Calculated properties

DFT-r2SCAN gives CuCo<sub>2</sub>Nb in Fm-3m (+1.5% biaxial strain in the (001) plane) a volume of 12.3 Å³ per atom.
HSE06+D3 predicts that Zr<sub>3</sub>HfBr<sub>8</sub> in R3m (on the lattice of HfZr3Cl8) has a calculated smallest direct gap of 0.934 eV.
HSE12 gives MoGe in Cmcm a calculated band gap of 0.00 eV.
DFT-r2SCAN predicts that Sn2Zn2SSe3 in R3m has a calculated band gap of 0.43 eV.
SCAN gives Ga<sub>6</sub>CuCdCa<sub>2</sub> in C222 a density of states within about 0.4 eV of the Fermi level of 0.272 states/eV per atom.
DFT-PBEsol gives Sc<sub>2</sub>SSe<sub>2</sub> in Immm (+3% biaxial strain in the (001) plane) a volume of 23.1 Å³ per atom.
DFT-PBEsol predicts that Zn5S4Te in Imm2 has a density of 4.665 g/cm³, a mean distance to the nearest neighbour of 2.347 Å, a lattice constant a of 3.891 Å, a lattice constant b of 19.48 Å, a lattice constant c of 5.474 Å and a mean distance from S to its 4 nearest neighbours of 2.337 Å.
DFT-r2SCAN predicts that Ga2AlAs3 in I-4m2 (at 1 GPa) has a lattice constant a of 3.997 Å, a lattice constant c of 16.90 Å, a density of 4.812 g/cm³, a mean distance to the nearest neighbour of 2.443 Å, a shortest distance from Ga to its first shell of neighbours of 2.444 Å and a longest distance from Ga to its first shell of neighbours of 2.448 Å.
DFT-r2SCAN gives Fe8SbAs3 in I4mm a volume of 14.7 Å³ per atom.
r2SCAN+D3(BJ)-ATM gives NbAlO<sub>4</sub> in Pnc2 a static dielectric constant of 22.4. Experimentally, NbAlO4 (C2/m) has a static permittivity of 12 (ceramic, at microwave frequency).
rMS-RPBEl predicts that γ-Ge3N4 in Fd-3m (-1% uniaxial strain along [001]) has an energy relative to the unstrained cell of -0.264 meV/atom and a uniaxial stress, positive in tension of -2.545 GPa.
DFT-HSE06 predicts that ScAlN2 in Pmc21 has a calculated smallest direct gap of 3.372 eV.
PET-MAD-S 1.6 (machine-learned potential) gives TlLi<sub>2</sub>PO<sub>4</sub> in I-42m (-1.5% uniaxial strain along [100]) a volume of 12.4 Å³ per atom.
PBEsol+DMFT predicts that Mn<sub>2</sub>As in P4/nmm has a largest lasting moment of a d shell in the paramagnet of 3.658 μB and a largest instantaneous moment of a d shell of 3.786 μB.
HSEsol gives AgPdHf<sub>2</sub> in Fm-3m a density of states within about 0.2 eV of the Fermi level of 0.892 states/eV per atom and a mean Fermi velocity of 4.434 10⁵ m/s.
DFT-r2SCAN predicts that Pb9Te2Se in C2/m has a lowest optical phonon at the zone centre (negative if imaginary) of -42.09 cm⁻¹.